Calculations on a pair of substitutional nickel (replacing copper) and interstitial hydrogen atoms in Cu (space group Fm-3m, #225) (separated by 1.64 Å, 4 host atoms adjacent to both, 5 Cu around H, 108-site supercell) with r2SCAN yield a change in the relaxation volume on pairing of 0.0 Å³, a largest displacement of a host atom of 0.04 Å, a Bader charge of Ni of -0.03 e, a shortest Ni-Cu distance of 2.50 Å, a displacement of Ni off the lattice site of 0.03 Å and a Bader charge of H of -0.27 e. With r2SCAN, we obtain for the W-F complex (substitutional W and off-center substitutional F on two Mo sites) in Mo (space group Im-3m, #229) (separated by 4.29 Å, their lattice sites by 5.23 Å, 1 host atom adjacent to both, 5 Mo around F, 108-site supercell) a change in the relaxation volume on pairing of 0.0 Å³, a largest displacement of a host atom of 0.08 Å, a Bader charge of W of -0.15 e, a shortest W-Mo distance of 2.68 Å, a displacement of W off the lattice site of 0.01 Å and a Bader charge of F of -0.79 e.